Calculated properties

- wurtzite GaN [P63mc], Ta on Ga's site, net spin 0 μB at charge +2 and 1 μB at charge +1: HISS (remark: from an extrapolated curve; such barriers missed their lab check, and real ones can be far lower) classical thermal barrier for electron capture from the 1D configuration-coordinate model, starting charge state +2 0.00 eV
- wurtzite AlN [P63mc], Be on Al's site next to a vacancy of Al, net spin 1 μB at charge +1 and 0 μB at charge 0, in a metastable form at charge +1: HISS (remark: the same atoms are lower as another defect; may be a broken-symmetry spin state; the spin is unsure; such barriers missed their lab check, and real ones can be far lower) classical activation energy for hole capture at charge 0, from the CC diagram 0.02 eV, non-radiative hole-capture barrier by Marcus theory, starting from charge state 0 0.01 eV
- baddeleyite-type HfO₂, Cu_{Hf}, spin state with total moment 2 μB for defect charge -1 and 1 μB for defect charge -2, metastable form of the defect at charge -2: r²SCAN (remark: the spin is unsure; the host also self-traps holes; from an extrapolated curve; such barriers missed their lab check, and real ones can be far lower) classical activation energy for hole capture at charge -2, from the CC diagram 0.19 eV
- diamond-cubic Ge [#227], Ag_{Ge}, total spin moment of 2 μB in the -1 charge state and 1 μB in the -2 charge state: HSE (remark: the spin is unsure; from an extrapolated curve; such barriers missed their lab check, and real ones can be far lower) classical thermal barrier for electron capture from the 1D configuration-coordinate model, starting charge state -1 0.11 eV
- zinc-blende SiGe [F-43m], B on Ge's site next to a vacancy of Si, an ordered alloy, net spin 2 μB at charge -1 and 1 μB at charge -2: HSE (remark: the spin is unsure; the pair isn't bound at some charges; from an extrapolated curve; such barriers missed their lab check, and real ones can be far lower) classical thermal barrier for electron capture from the 1D configuration-coordinate model, starting charge state -1 0.01 eV, classical activation energy for hole capture at charge -2, from the CC diagram 1.13 eV
- β-N₄Si₃, Cᵢ, spin state with total moment 1 μB for defect charge -3 and 0 μB for defect charge -4, metastable form of the defect at charge -3: r²SCAN (remark: one charge is never the lowest (negative U); the same atoms are lower as another defect; an unsure charge correction; from an extrapolated curve; such barriers missed their lab check, and real ones can be far lower) classical activation energy for hole capture at charge -4, from the CC diagram 1.87 eV
- hafnon (HfO₄Si), P_{Si}, total spin moment of 1 μB in the -4 charge state and 0 μB in the -5 charge state: HSE (remark: it has rearranged away from the named sites; one charge is never the lowest (negative U); an unsure charge correction; one vibration describes it poorly; such barriers missed their lab check, and real ones can be far lower) classical thermal barrier for electron capture from the 1D configuration-coordinate model, starting charge state -4 0.52 eV, Marcus electron-capture barrier, q = -4 0.17 eV
- c-Si, Sn_{Si}-Hᵢ associate, spin state with total moment 0 μB for defect charge +1 and 1 μB for defect charge 0, metastable form of the defect at charge +1: HISS (remark: one charge is never the lowest (negative U); such barriers missed their lab check, and real ones can be far lower) classical activation energy for hole capture at charge 0, from the CC diagram 0.02 eV, non-radiative hole-capture barrier by Marcus theory, starting from charge state 0 0.00 eV
- GaInO₄Zn [#10], Zn_{Ga}-V_{O} associate, ordered cation arrangement, O site bonded to 2 Ga and 2 Zn at 1.99 Å on average, net magnetization 1 μB (q = 0), 0 μB (q = -1): HISS (remark: one charge is never the lowest (negative U); such barriers missed their lab check, and real ones can be far lower) classical thermal barrier for electron capture from the 1D configuration-coordinate model, starting charge state 0 0.12 eV, Marcus electron-capture barrier, q = 0 0.12 eV, classical activation energy for hole capture at charge -1, from the CC diagram 1.08 eV, non-radiative hole-capture barrier by Marcus theory, starting from charge state -1 1.13 eV
- 4H-CSi [#186], Be_{Si}, hexagonal Si site, spin moment 2 μB in charge state 0 and 1 μB in charge state -1: r²SCAN (remark: the spin is unsure; from an extrapolated curve; such barriers missed their lab check, and real ones can be far lower) classical activation energy for hole capture at charge -1, from the CC diagram 0.00 eV
- wurtzite ZnO [P63mc], vacancy of O next to a vacancy of O, net spin 0 μB at charge +2 and 1 μB at charge +1: r²SCAN (remark: one charge is never the lowest (negative U); such barriers missed their lab check, and real ones can be far lower) classical activation energy for hole capture at charge +1, from the CC diagram 0.00 eV
- beta-Ga₂O₃, As_{O}, O site type: 4 × Ga at mean 2.01 Å, spin polarization 1 μB at q = +4 and 0 μB at q = +3: r²SCAN (remark: it has rearranged away from the named sites; one charge is never the lowest (negative U); an unsure charge correction; one vibration describes it poorly; such barriers missed their lab check, and real ones can be far lower) classical thermal barrier for electron capture from the 1D configuration-coordinate model, starting charge state +4 0.22 eV, Marcus electron-capture barrier, q = +4 0.06 eV